First-principles data

Q: What does a collision-limit estimate on CCSD(T)//PBE0-D3(BJ) give for the gas-phase reaction Te(SH)2 → Te(SH) + SH (remark: not checked against measurements)?
A: The log10(k∞,max/s⁻¹) at 200 °C is -6.0, the log10(k∞,max/s⁻¹) at 300 °C is -1.9 and the log10(k∞,max/s⁻¹) at 400 °C is 0.9.

Task: estimate the r²SCAN+rVV10 result for the reaction La* + 3 F* + 3 Ga(NMe2)3(g) → La vacancy + La(NMe2)3(g) + 3 GaF(NMe2)2(g) at a top La atom (originally bonded to 9 F) on LaF3(0001) (1.33 nm² cell) (remark: this method missed its lab check on which materials etch).
Answer: overall reaction energy, normalized per atom removed 8.67 eV

Q: What does B2GP-PLYP-D3(BJ)//ωB97X-D3(BJ) give for the gas-phase dissociative electron attachment e⁻ + Rh(CO)(PMe3) → Rh(CO)⁻ + PMe3 (remark: not checked against measurements)?
A: The 0 K thermochemical limit for the reaction is 0.40 eV.

Task: estimate the B2GP-PLYP-D3(BJ)//ωB97X-D3(BJ) result for dissociative electron ionisation of an isolated MoO$_2$Br$_2$ molecule into MoOBr$_2$⁺, atomic oxygen and 2 outgoing electrons (remark: not checked against measurements).
Answer: 0 K thermochemical limit for the reaction 15.13 eV